- Sn in I41/amd, tI4 white-tin structure, shear on (010) along [100], others relaxed: r2SCAN bond length d of the most stretched Sn–Sn pair at a shear strain of 0% 3.050 Å, bond length d of the most stretched Sn–Sn pair at a shear strain of 1.4% 3.050 Å, bond length d of the most stretched Sn–Sn pair at a shear strain of 3.5% 3.051 Å, bond length d of the most stretched Sn–Sn pair at a shear strain of 7% 3.058 Å, bond length d of the most stretched Sn–Sn pair at a shear strain of 10.5% 3.067 Å, bond length d of the most stretched Sn–Sn pair at a shear strain of 12.2% 3.074 Å